DFT results

[r²SCAN] SrWON2 (P1): me* (DOS) = 1.4 m0, CB effective density of states at 300 K = 4.3e+19 per cm³, energy difference between the first and second conduction bands = 0.61 eV, hole effective mass = 1.1 m0, density-of-states mass md* for holes = 2.4 m0, Nv at 300 K = 9.3e+19 per cm³
[r²SCAN] NaLi3(NH2)4 (I-4): me* (DOS) = 0.56 m0, CB effective density of states at 300 K = 1e+19 per cm³, energy difference between the first and second conduction bands = 2.12 eV, hole effective mass = 5.3 m0, density-of-states mass md* for holes = 13 m0, Nv at 300 K = 1.1e+21 per cm³
[r2SCAN+rVV10] RbLiPm2Se4 (Cmcm): me* (DOS) = 0.68 m0, CB effective density of states at 300 K = 1.4e+19 per cm³, energy difference between the first and second conduction bands = 0.00 eV, hole effective mass = 1.1 m0, density-of-states mass md* for holes = 2.1 m0, Nv at 300 K = 7.5e+19 per cm³
[r²SCAN] NaSm2CuS4 (Cmcm): me* (DOS) = 1.1 m0, CB effective density of states at 300 K = 2.8e+19 per cm³, energy difference between the first and second conduction bands = 0.00 eV, hole effective mass = 1.0 m0, density-of-states mass md* for holes = 1.7 m0, Nv at 300 K = 5.6e+19 per cm³
[r²SCAN] Rb2MgPu3O12 (R-3m): me* (DOS) = 12 m0, CB effective density of states at 300 K = 1.1e+21 per cm³, energy of the next same-spin conduction band above the lowest conduction band = 0.01 eV, hole effective mass = 17 m0, density-of-states mass md* for holes = 9.5 m0, Nv at 300 K = 7.3e+20 per cm³
[r2SCAN+rVV10] SrPbTe2 (P4/mmm): me* (DOS) = 0.36 m0, CB effective density of states at 300 K = 5.5e+18 per cm³, energy difference between the first and second conduction bands = 0.07 eV, hole effective mass = 0.25 m0, density-of-states mass md* for holes = 0.72 m0, Nv at 300 K = 1.5e+19 per cm³
[r2SCAN+U] dwornikite (NiSO4·H2O): me* (DOS) = 42 m0, CB effective density of states at 300 K = 6.8e+21 per cm³, energy of the next same-spin conduction band above the lowest conduction band = 0.00 eV, hole effective mass = 3.7 m0, density-of-states mass md* for holes = 5.9 m0, Nv at 300 K = 3.6e+20 per cm³
[r²SCAN] Na2NdHoO4 (I-4m2): me* (DOS) = 0.41 m0, CB effective density of states at 300 K = 6.5e+18 per cm³, energy difference between the first and second conduction bands = 0.20 eV, hole effective mass = 1.0 m0, density-of-states mass md* for holes = 5.1 m0, Nv at 300 K = 2.9e+20 per cm³